We ran r²SCAN on the potassium iron selenide KFe₂Se₃ (space group Cmcm) and found that its 11 component of the elastic stiffness tensor in Voigt notation is 31.6 GPa, its 12 component of the elastic stiffness tensor in Voigt notation is 12.1 GPa, its 13 component of the elastic stiffness tensor in Voigt notation is 11.5 GPa, its 22 component of the elastic stiffness tensor in Voigt notation is 25.2 GPa, its 23 component of the elastic stiffness tensor in Voigt notation is 8.6 GPa and its 33 component of the elastic stiffness tensor in Voigt notation is 60.7 GPa. When the V-Au compound VAu (space group C2/m) is calculated with r²SCAN (remark: With all its spins parallel, the crystal lies 33 meV per spin above this order in r2SCAN, which is far less than in the model. So its spins don't follow the model, and none of these values can be relied on), the average on-site plus induced spin moment μ_s per V is 1.57 μ_B.